Calculated properties

| formula | space group | system | functional | result |
|---|---|---|---|---|
| W$_{x}$Sn$_{1-x}$S$_{2}$ (x = 0.949) | No. 160 | random substitutional alloy | r2SCAN+rVV10 | avg. NN spacing (W–S) 2.41 Å; avg. NN spacing (Sn–S) 2.55 Å |
| monoclinic YSc$_{3}$O$_{6}$ | No. 11 | Sc-site Mg (Mg$_{Sc}$), Wyckoff 2e, x = 0.45, y = 0.25, z = 0.33 | r2SCAN with HSE06 band edges | (−/0) defect level above the top of the valence band 0.63 eV; (−/0) defect level below the bottom of the conduction band 3.64 eV |